Computed values

Crystal	Space group	Theory	Result
GaNiNd	#62	r2SCAN	mean Bader basin volume (Nd) 20.1 Å³; mean Bader basin volume (Ni) 17.4 Å³; mean Bader basin volume (Ga) 19.2 Å³
TaBaNaSe4	#11	r²SCAN+rVV10	mean Bader basin volume (Na) 10.4 Å³; mean Bader basin volume (Ba) 27.9 Å³; mean Bader basin volume (Ta) 15.7 Å³; mean Bader basin volume (Se) 39.0 Å³
Ag4AsSe3	#9	r2SCAN	mean Bader basin volume (Ag) 21.1 Å³; mean Bader basin volume (As) 23.6 Å³; mean Bader basin volume (Se) 26.9 Å³
C2H16N2Na4O16P4Zn	#2	r²SCAN+rVV10	mean Bader basin volume (H) 2.3 Å³
Al3Ga4CuLa2	#115	r2SCAN	mean Bader basin volume (La) 23.1 Å³; mean Bader basin volume (Cu) 17.2 Å³; mean Bader basin volume (Ga) 24.8 Å³; mean Bader basin volume (Al) 12.1 Å³
BaCaMgZn	F-43m	r2SCAN	mean Bader basin volume (Ba) 32.0 Å³; mean Bader basin volume (Ca) 19.0 Å³; mean Bader basin volume (Mg) 38.8 Å³; mean Bader basin volume (Zn) 40.9 Å³
InCuS2	#156	r2SCAN	mean Bader basin volume (Cu) 14.3 Å³; mean Bader basin volume (In) 19.1 Å³; mean Bader basin volume (S) 25.9 Å³
CuFe2Sc5	#140	r2SCAN	mean Bader basin volume (Sc) 13.8 Å³; mean Bader basin volume (Fe) 26.4 Å³; mean Bader basin volume (Cu) 33.7 Å³
Al13Cr4Ge4	#216	r2SCAN	mean Bader basin volume (Cr) 19.0 Å³; mean Bader basin volume (Al) 12.6 Å³; mean Bader basin volume (Ge) 22.5 Å³
Al4PdIrBa2	#38	r2SCAN	mean Bader basin volume (Ba) 29.2 Å³; mean Bader basin volume (Ir) 41.0 Å³; mean Bader basin volume (Pd) 33.9 Å³; mean Bader basin volume (Al) 15.4 Å³
Ni2La5Sb	#140	r2SCAN	mean Bader basin volume (La) 26.9 Å³; mean Bader basin volume (Ni) 25.6 Å³; mean Bader basin volume (Sb) 41.0 Å³
Nb2Ti3Ge3	#193	r2SCAN	mean Bader basin volume (Ti) 12.7 Å³; mean Bader basin volume (Nb) 15.1 Å³; mean Bader basin volume (Ge) 22.0 Å³
WHCl6	P-1	r²SCAN+U+rVV10	mean Bader basin volume (W) 11.7 Å³; mean Bader basin volume (H) 2.5 Å³; mean Bader basin volume (Cl) 28.0 Å³
Rh5Ba2Ge4	#69	r2SCAN	mean Bader basin volume (Ba) 24.7 Å³; mean Bader basin volume (Rh) 20.2 Å³; mean Bader basin volume (Ge) 17.1 Å³
CrCaAs2O7	#14	r²SCAN+U	mean Bader basin volume (Ca) 12.2 Å³; mean Bader basin volume (Cr) 12.6 Å³; mean Bader basin volume (As) 7.8 Å³; mean Bader basin volume (O) 15.4 Å³
Pd12MnLa3	#123	r2SCAN	mean Bader basin volume (La) 18.0 Å³; mean Bader basin volume (Mn) 11.4 Å³; mean Bader basin volume (Pd) 18.1 Å³